DFT results

| Formula | Symmetry | System | Theory | Lattice constant a [Å] | Lattice constant c [Å] | Density [g/cm³] | Mean distance to the nearest neighbour [Å] | Shortest distance from P to its first shell of neighbours [Å] | Longest distance from P to its first shell of neighbours [Å] |
|---|---|---|---|---|---|---|---|---|---|
| trigonal GaBP₂ | P3m1, no. 156 | (0001) plane strained biaxially by +3% | PBEsol | 3.591 | 5.862 | 3.613 | 2.098 | 1.977 | 2.341 |